DFT results

LiBO2 [P2_1/c] was studied in DFT (r2SCAN), where its formation energy per atom equals -2.59 eV/atom. As measured, it has a formation enthalpy of -1019.2 kJ/mol (298.15 K).

Within GW (G0W0 from PBEsol), AlBN2 [Pmm2] is found to have a theoretical band-gap energy of 4.05 eV.

Ti2NbCN2 [Amm2] (+1% biaxial strain in the (100) plane) was studied in DFT (PBEsol), where its D(E) averaged from about 0.4 eV below to about 0.4 eV above EF equals 0.378 states/eV per atom, its ΔE vs. the undeformed cell equals 4.294 meV atom⁻¹ and its average in-plane normal stress (+ tensile, − compressive) equals 7.075 GPa.

Within PET-OMAD-S+D3(BJ) (machine-learned potential), NaSrIn3P4 [P-43m] is found to have a volume of 26.3 A^3/atom.

rock-salt ZrN [Fm-3m] (+2% uniaxial strain along [110]) was studied in PW91, where its theoretical band-gap energy equals 0.00 eV. As measured, unstrained ZrN (NaCl type, Fm-3m) has a band gap of 0 eV (a metal, no gap).

Within CHGNet 0.3.0+D3(BJ) (machine-learned potential), PbBi2TiO6 [R32] (at 6 GPa) is found to have a volume of 15.0 A^3/atom.

Within DFT (PBEsol), B33 CuZr (+1.5% equibiaxial strain in (100)) is found to have a D(E) averaged from about 0.2 eV below to about 0.2 eV above EF of 0.970 states/eV per atom, an average vF of 2.395 10⁵ m/s, a ΔE vs. the undeformed cell of 4.190 meV atom⁻¹ and an average in-plane normal stress (+ tensile, − compressive) of 2.752 GPa.

Within RPBE, Ti2PtCu [P4/mmm] is found to have a D(E) averaged from about 0.2 eV below to about 0.2 eV above EF of 1.218 states/eV per atom and an average vF of 2.597 10⁵ m/s.